{"formula": "ZnCd4In2S8", "sg": "I-4m2", "xc": "PBEsol+D3", "mean electron mass [m_e]": 0.15}
{"formula": "CaB2TiO6", "sg": "R-3c", "xc": "GGA-PBEsol", "remark": "doubtful", "mean electron mass [m_e]": 3.76}
{"formula": "Rb2PdH2", "sg": "I4/mmm", "xc": "LDA", "mean electron mass [m_e]": 0.29}
{"formula": "LiNbRhIn", "sg": "F-43m", "xc": "r²SCAN", "mean electron mass [m_e]": 0.32}